Simulation summary

Task: estimate the the mean of r²SCAN and BEEF-vdW result for O/Pt(111) at +1% strain.
Answer: adsorption energy of oxygen on increasing the coverage from 1/2 to 1 ML 0.42 eV and energy to exchange the top two layers with adsorbed oxygen 0.00 eV atom⁻¹

Q: What does RPA (GPAW, free layers: 2, k points: 12, layers: 4) give for O* on Os_ML/Ru/Os(0001)?
A: The adsorption energy of oxygen on increasing the coverage from 1/2 to 1 ML is -1.75 eV.